crystal; symmetry; method; atomic volume [Å³/atom]
Al₅BP₆; P31m, trigonal; vdW-DF2; 20.3
Y₆Sc₄InGaN₁₂; C2/m, monoclinic; MACE-MPA-0+D3(BJ) (machine-learned potential); 13.0
SnSiO₄; P4̄2₁m, tetragonal; DFT (LDA); 9.6
In₂AlP₂Sb; P3̄m1, trigonal; DFT-r2SCAN; 21.5
In₃GaO₆; R32, rhombohedral; DFT-PBEsol; 12.0
AlBN₂; P3m1, trigonal; PET-OMat-S (machine-learned potential); 8.4
SeS; P2, monoclinic; DFT (LDA); 21.6
CuAu-ordered GaAlAs₂; P4̄m2, tetragonal; DFT (LDA); 22.4
TaNb₄VN₆; Amm2, orthorhombic; PET-OMAD-S (machine-learned potential); 10.1
Zn2STe; R3m; PET-MAD-S 1.6+D3(BJ) (machine-learned potential); 23.5
Hf₄CN₃; Pm3̄m, cubic; DFT-PBE; 11.9
InGa2Sb3; Cm; DFT-PBE; 32.1